Calculated properties

DFT (PBEsol) gives Co3RhFe2Ga2 [Fmmm] an E<sub>mix</sub> (ref. Co<sub>2</sub>FeGa and Rh<sub>2</sub>FeGa, both P4/mmm) of 31.12 meV atom⁻¹, a Voigt-Reuss-Hill Poisson ratio ν<sub>VRH</sub> of 0.336, an aggregate compressional wave velocity V<sub>P</sub> of 5.760 km/s, a S-wave velocity of the polycrystalline material of 2.862 km/s and a Debye temperature from elastic constants of 419.9 K.